Crystal & Space group & Theory & Result \\
\hline
TcHBrCl$_6$ & #1 & HSE & theoretical bandgap 2.7 eV \\
Zr$_5$Ge$_3$P & #193 & r²SCAN & reflectance at a wavelength of 450 nm 46 %; reflectance at a wavelength of 550 nm 53 %; reflectance at a wavelength of 633 nm 51 %; reflectance at a wavelength of 650 nm 50 % \\